Calculated properties

With r2SCAN+rVV10, we obtain for Y2Sb2Te3 (R-3m) an electronic DOS in a window of about ±0.2 eV centered on the Fermi energy of 0.955 states/eV per atom, an elastic stiffness c11 of 34.65 GPa, an elastic stiffness c12 of 32.34 GPa, an elastic stiffness c13 of 1.46 GPa, an elastic stiffness c33 of 26.14 GPa and an elastic stiffness c44 of 4.46 GPa.
Calculations on C4Cl4S3 (P-1, triclinic) (+1.5% equibiaxial strain in (001), other strain components zero) with HSE06+D3 yield a calculated smallest valence-to-conduction band gap at the same k-point of 3.352 eV, a total energy per atom referenced to zero strain of 0.181 meV per atom and a mean in-plane stress σ∥ (positive = tensile) of 0.199 GPa.
Calculations on Pb3ZnTe4 (R-3m) (on the lattice of Pb3CdTe4) with HSE06 hybrid DFT yield a calculated band-gap energy of 0.42 eV.
With HSE06 hybrid DFT, we obtain for TiAu4 (I4/m) (+0.5% uniaxial strain along [100]) a calculated band-gap energy of 0.00 eV.